{"compound": "Nb₂Ta₂P₃N", "space_group": "C2, no. 5", "system": "Si_P (next to 2 Nb and 4 Ta), x_Si = 16.7%", "method": "GGA-PBEsol", "unit-cell parameter a [Å]": 4.579, "cell parameter along the b axis [Å]": 11.10, "lattice constant c [Å]": 4.568, "average bond length at the dopant site (6 nearest neighbors) [Å]": 2.467, "ΔV/V (per-atom volumes) [%]": 0.959}
{"compound": "tetragonal LaC2", "space_group": "I4/mmm", "system": "B substituting for C, 1 in 16", "method": "r²SCAN", "unit-cell parameter a [Å]": 3.962, "lattice constant c [Å]": 6.617, "d_avg (doped site to nearest atom) [Å]": 1.400, "ΔV/V (per-atom volumes) [%]": 1.296}
{"compound": "NaLiMn2S4", "space_group": "Pmm2", "method": "GGA-PBE", "remark": "not the ground state", "unit-cell parameter a [Å]": 3.479, "cell parameter along the b axis [Å]": 5.295, "lattice constant c [Å]": 7.651}
{"compound": "HfAlN₂F", "space_group": "P6̄m2, no. 187", "method": "GGA-PBE", "unit-cell parameter a [Å]": 3.337, "lattice constant c [Å]": 6.111, "crystallographic density D_x [g/cm^3]": 7.112, "mean nearest-neighbor separation [Å]": 1.945, "minimum interatomic distance [Å]": 1.840}